r²SCAN on r²SCAN+rVV10 geometries gives the reaction Si-CH3 + H2S → Si-SH + CH4 of one molecule with one Si-CH3 bond in amorphous Si$_{40}$C$_{44}$H$_{60}$ (SiC:H, [H] = 42 at.%) (for cleavage of one typical Si–C bond of length 1.86 Å, Si center bound to 4 C, departing C bound to 3 H and 1 Si, angles at C of 107°, 113° and 114° to the bond) (remark: not checked against measurements; the glass is a bond-switching model) an energy of the molecule beside the bond before it reacts (relative to the free gas and the empty glass) of 0.36 eV.
r²SCAN on r²SCAN+rVV10 geometries gives the reaction Hf-O + CH3OH → Hf-OCH3 + H-O of one molecule with one Hf-O bond in amorphous HfSiO4 (at one 1.87 Å bond picked for a low product, with the attacked Hf bonded to 6 O, and the leaving O to 2 Hf at an angle of 149° to the bond) (remark: not checked against measurements; a learned potential made the glass; other bonds change too; the search is unsure in glasses with a metal) an energy of the molecule beside the bond before it reacts (relative to the free gas and the empty glass) of -0.02 eV.
r²SCAN on r²SCAN+rVV10 geometries predicts that the reaction Si-O + CH3OH → Si-OCH3 + H-O of one molecule with one Si-O bond in OSG network (SiCOH) of composition Si$_{32}$C$_{16}$O$_{48}$H$_{32}$ whose bridging units are 25% CH$_2$ (attack at the Si of one SiO3C1 unit, 1.62 Å bond taken as typical, leaving O shared by 2 Si with a bridging angle of 143°) (remark: not checked against measurements; the glass is a bond-switching model) has an energy of the molecule beside the bond before it reacts (relative to the free gas and the empty glass) of -0.31 eV.
PBE0-D3(BJ) on r²SCAN+rVV10 geometries predicts that the reaction Y-O + H2 → Y-H + H-O of one molecule with one Y-O bond in a-Y$_2$O$_3$ (single reaction site picked for a low TS: breaking bond 2.32 Å, first shell of attacked Y 6 O, first shell of leaving O 3 Y, angles to the bond at leaving atom 96° and 131°) (remark: not checked against measurements; a learned potential made the glass; other bonds change too; the search is unsure in glasses with a metal) has an energy of the molecule beside the bond before it reacts (relative to the free gas and the empty glass) of 0.08 eV.
r²SCAN+rVV10 gives the reaction Si-N + H2 → Si-H + H-N of one molecule with one Si-N bond in a-SiCN:H (21 at.% H, Si$_{46}$N$_{32}$C$_{26}$H$_{28}$) (attack on Si bonded to 4 N, cleaving one typical 1.79 Å bond to N that links 3 Si, at 115° and 124° to that bond) (remark: not checked against measurements; the glass is a bond-switching model; this glass's gap and easiest reactions may be those of defects) an energy of the molecule beside the bond before it reacts (relative to the free gas and the empty glass) of 0.46 eV.
r²SCAN on r²SCAN+rVV10 geometries gives the reaction Si-O + CH3OH → Si-OCH3 + H-O of one molecule with one Si-O bond in amorphous organosilicate dielectric (SiCOH) containing one -CH3 group per silicon atom (simulated as Si$_{22}$C$_{22}$O$_{33}$H$_{66}$) (one site picked for a low-lying product, d(Si–O) = 1.63 Å, ∠Si–O–Si = 128°, attacked Si bound to 4 O, leaving O to 2 Si) (remark: not checked against measurements; the glass is a bond-switching model) an energy of the molecule beside the bond before it reacts (relative to the free gas and the empty glass) of 0.25 eV.
r²SCAN+rVV10 gives the reaction Ge-Ge + HCl → Ge-Cl + H-Ge of one molecule with one Ge-Ge bond in a-GeSe (at one 2.52 Å bond picked as typical, with the attacked Ge bonded to 4 Ge, and the leaving Ge to 2 Se and 2 Ge at angles of 85°, 114° and 120° to the bond) (remark: not checked against measurements; a learned potential made the glass) an energy of the molecule beside the bond before it reacts (relative to the free gas and the empty glass) of 0.54 eV.
r²SCAN on r²SCAN+rVV10 geometries gives the reaction Si-O + NH3 → Si-NH2 + H-O of one molecule with one Si-O bond in compacted amorphous SiO$_2$ (for cleavage of one 1.65 Å bond selected for a low transition-state energy, where the attacked Si has 4 O neighbors and the departing O has 2 Si neighbors, with an Si–O–Si angle of 123°) (remark: not checked against measurements; the glass is a bond-switching model) an energy of the molecule beside the bond before it reacts (relative to the free gas and the empty glass) of -0.36 eV.
PBE0-D3(BJ) on r²SCAN+rVV10 geometries predicts that the reaction As-As + HCl → As-Cl + H-As of one molecule with one As-As bond in a-As$_2$Se$_3$ (at one typical 2.52 Å bond, attacked As bonded to 2 Se and 1 As, leaving As bonded to 2 Se and 1 As at 93° and 106° to the bond) (remark: not checked against measurements; a learned potential made the glass) has an energy of the molecule beside the bond before it reacts (relative to the free gas and the empty glass) of -0.38 eV.
PBE0-D3(BJ) on r²SCAN+rVV10 geometries gives the reaction Si-H + HBr → Si-Br + H2 of one molecule with one Si-H bond in Si-rich a-SiN:H with 13 at.% H (Si$_{52}$N$_{56}$H$_{16}$ model) (at one 1.5 Å bond picked for a low transition state and for a low product, with the attacked Si bonded to 1 H, 2 N and 1 Si, and the leaving H to 1 Si) (remark: not checked against measurements; the glass is a bond-switching model) an energy of the molecule beside the bond before it reacts (relative to the free gas and the empty glass) of -0.40 eV.
r²SCAN+rVV10 predicts that the reaction Si-O + CH3OH → Si-OCH3 + H-O of one molecule with one Si-O bond in p-OSG (SiCOH) with 2 CH3 per 3 Si (cell composition Si$_{27}$C$_{18}$O$_{45}$H$_{54}$) (attack at the Si of one SiO3C1 unit, 1.62 Å bond taken as typical, leaving O shared by 2 Si with a bridging angle of 139°) (remark: not checked against measurements; the glass is a bond-switching model) has an energy of the molecule beside the bond before it reacts (relative to the free gas and the empty glass) of -0.43 eV.
rev-vdW-DF2 on r²SCAN+rVV10 geometries predicts that the reaction Si-O + H2S → Si-SH + H-O of one molecule with one Si-O bond in a-Si$_2$N$_2$O (attack at the Si of one SiO1N3 unit, 1.61 Å bond taken as typical, leaving O shared by 2 Si with a bridging angle of 163°) (remark: not checked against measurements; a learned potential made the glass; other bonds change too) has an energy of the molecule beside the bond before it reacts (relative to the free gas and the empty glass) of 0.83 eV.